* TiNH (space group F-43m): HSE06 lattice constant a 4.636 Å, density 4.191 g/cm³, mean distance to the nearest neighbour 2.008 Å, shortest distance from Ti to its first shell of neighbours 2.008 Å, longest distance from Ti to its first shell of neighbours 2.008 Å
* monoclinic Bi₂Sb₂SSeTe₄ (space group Cm), +2% uniaxial strain along [001]: r2SCAN+D3(BJ) lattice constant a 20.06 Å, lattice constant b 4.217 Å, lattice constant c 7.487 Å, density 6.776 g/cm³, mean distance to the nearest neighbour 2.912 Å, shortest distance from S to its first shell of neighbours 2.594 Å
* Zr2PdAs3 (space group P-4m2): r2SCAN lattice constant a 3.739 Å, lattice constant c 8.112 Å, density 7.521 g/cm³, mean distance to the nearest neighbour 2.721 Å, mean distance from Pd to its 8 nearest neighbours 2.774 Å
* tetragonal Fr₂WOCl₅ (space group I4mm), at 8 GPa: r2SCAN lattice constant a 6.585 Å, lattice constant c 9.828 Å, density 6.414 g/cm³, mean distance to the nearest neighbour 2.443 Å, shortest distance from Fr to its first shell of neighbours 3.296 Å, longest distance from Fr to its first shell of neighbours 3.393 Å
* monoclinic CdMg₃S₂Te₂ (space group Pm): r2SCAN lattice constant a 7.465 Å, lattice constant b 4.314 Å, lattice constant c 7.491 Å, density 3.682 g/cm³, mean distance to the nearest neighbour 2.546 Å, β of the conventional cell 109.4 °
* tetragonal ZnPbAs₂ (space group I4̄2d), at 2 GPa: r2SCAN lattice constant a 5.882 Å, lattice constant c 11.92 Å, density 6.802 g/cm³, mean distance to the nearest neighbour 2.501 Å, mean distance from the Pb site to its 4 nearest neighbours 2.693 Å
* Zr4HfGa (space group P4/mmm): r2SCAN lattice constant a 3.171 Å, lattice constant c 12.98 Å, density 7.802 g/cm³, mean distance to the nearest neighbour 3.055 Å, mean distance from Hf to its 12 nearest neighbours 3.169 Å
* D022 vanadium trialuminide: PBEsol lattice constant a 3.738 Å, lattice constant c 8.246 Å, density 3.801 g/cm³, mean distance to the nearest neighbour 2.643 Å, mean distance from Al to its 12 nearest neighbours 2.736 Å [measured: a = 3.78, c = 8.322 Å (tetragonal)]